Compound & System & Method & C$_{Q}$(⁶⁷Zn) [MHz] & Spin density integrated over the atom's Voronoi cell [electrons] \\
\hline
wurtzite zinc oxide & Ag$_{\mathrm{Zn}}$-Si$_{\mathrm{Zn}}$, charge +2, spin 1/2, about C1 symmetry, nucleus: Zn with 4 O at 1.94 to 2.13 Å, 3.39 Å from the atom with the most spin & r2SCAN on HSE06 geometries & 20.6 & 0.007 \\